r²SCAN predicts that CoSi (cobalt silicide) (P2_13, no. 198) (B20 structure, (001)[110] shear, other stresses relaxed) has a strain normal to the shear plane at 1.4% shear strain of 0.0 %, a strain normal to the shear plane at 3.5% shear strain of 0.1 %, a strain normal to the shear plane at 7% shear strain of 0.3 %, a strain normal to the shear plane at 10.5% shear strain of 0.7 %, a strain normal to the shear plane at 14% shear strain of 1.3 % and a strain normal to the shear plane at 17.5% shear strain of 2.0 %. r²SCAN gives TaC (tantalum carbide) (Fm-3m, no. 225) (sheared along [1-10] on (110), cell otherwise free to relax) a strain normal to the shear plane at 1.4% shear strain of 0.0 %, a strain normal to the shear plane at 3.5% shear strain of 0.2 % and a strain normal to the shear plane at 7% shear strain of 0.7 %. r²SCAN gives NbN (niobium nitride) (Fm-3m, no. 225) ([1-10] shear on (110) at fixed hydrostatic p = 8 GPa, other σ_ij relaxed, σ and ε taken with respect to the unsheared state at p) (remark: in r2SCAN the structure is unstable, or nearly so, even before it's strained) a strain normal to the shear plane at 1.4% shear strain of 0.1 %, a strain normal to the shear plane at 3.5% shear strain of 0.3 %, a strain normal to the shear plane at 7% shear strain of 1.4 %, a strain normal to the shear plane at 10.5% shear strain of 2.9 %, a strain normal to the shear plane at 14% shear strain of 4.9 % and a strain normal to the shear plane at 17.5% shear strain of 8.0 %. r²SCAN predicts that HfO2 (hafnium oxide) (Pca2_1, no. 29) (polar orthorhombic structure with a > c > b, (001) plane sheared in the [010] direction, all other stresses relaxed to zero) has a strain normal to the shear plane at 1.4% shear strain of 0.0 %, a strain normal to the shear plane at 3.5% shear strain of 0.0 %, a strain normal to the shear plane at 7% shear strain of 0.1 %, a strain normal to the shear plane at 8.8% shear strain of 0.2 %, a strain normal to the shear plane at 10.5% shear strain of 0.3 % and a strain normal to the shear plane at 10.9% shear strain of 0.4 %.